Calculated properties

## reconstructed clean β-Si3N4(0001), one impact of a neutral 35 eV Ar atom, normal incidence, aim offset 0.1 Å from the highest Si atom, miss distances 0.10 Å from Si 0.6 Å under the top and 1.66 Å from N at the top, slab 0 K, depth below the host's highest atom, negative above
r²SCAN molecular dynamics results
remark: one trajectory, not a mean
distance from the projectile to the nearest atom at 1 fs: 3.58 Å
distance from the projectile to the nearest atom at 6 fs: 3.02 Å
distance from the projectile to the nearest atom at 11 fs: 2.49 Å
distance from the projectile to the nearest atom at 16.2 fs: 1.85 Å
distance from the projectile to the nearest atom at 22.2 fs: 1.41 Å
distance from the projectile to the nearest atom at 23.5 fs: 1.44 Å

## silicon (111) terminated atop every surface silicon atom by hydrogen, with 5.2 hydrogen per nm² exchanged for fluorine, one impact of a neutral 50 eV Ar atom, 0° off-normal, 0 K slab, initial line of flight 1.28 Å from F (1.6 Å above z = 0) and 1.25 Å from Si (0.1 Å below), depth z positive into the slab from the outermost host atom
r²SCAN molecular dynamics results
remark: one trajectory, not a mean
distance from the projectile to the nearest atom at 27.3 fs: 2.03 Å
distance from the projectile to the nearest atom at 32.3 fs: 2.14 Å
distance from the projectile to the nearest atom at 60.4 fs: 1.64 Å
distance from the projectile to the nearest atom at 130.7 fs: 2.87 Å
distance from the projectile to the nearest atom at 351.2 fs: 3.10 Å
distance from the projectile to the nearest atom at 553.8 fs: 2.73 Å

## fluorinated monoclinic HfO2 ((-111) face) with 18.3 F per nm², after substitution of 2 F for O at 4.6 per nm², one impact of a neutral 25 eV Ar atom, normal impact, in-plane distance from the aim point 0.85 Å for F (depth 2.1 Å) and 1.61 Å for Hf (depth 2.9 Å), sample at 0 K, depths referenced to the topmost host atom, negative outward
r²SCAN molecular dynamics results
remark: one trajectory, not a mean
distance from the projectile to the nearest atom at 1.2 fs: 3.56 Å
distance from the projectile to the nearest atom at 7.1 fs: 3.39 Å
distance from the projectile to the nearest atom at 13 fs: 3.05 Å
distance from the projectile to the nearest atom at 18.9 fs: 2.63 Å
distance from the projectile to the nearest atom at 24.8 fs: 2.23 Å
distance from the projectile to the nearest atom at 30.9 fs: 1.76 Å